Calculated properties

crystal & symmetry & theory & density of electronic states g(E) within roughly 0.4 eV on either side of the Fermi level [states/eV per atom] \\
\hline
TaCu$_2$ & Fmmm, no. 69 & WC & 0.744 \\